As measured, TiAl3 (γ, I4/mmm) has a formation enthalpy of -142.3 kJ/mol. With LDA, we obtain for L12 TiAl$_3$ (remark: doubtful: it includes the strain energy of another functional's geometry) a ΔE$_f$ of -0.4 eV per atom. Calculations on the (100) face of RbCrI$_3$ (space group C2/m, no. 12) (film 6.8 angstroms in thickness) with PBEsol yield a magnetization M of 0.8 Bohr magnetons per atom. With HSEsol, we obtain for La$_3$Y$_2$ (space group R-3m, no. 166) a theoretical VBM–CBM gap of 0.0 eV. With HISS, we obtain for a (11-20) film of AgInSe2 (about 9 Å thick (on the ordered crystal's own axes), with Te for the outermost Se) a VBM depth below vacuum of 6.1 eV.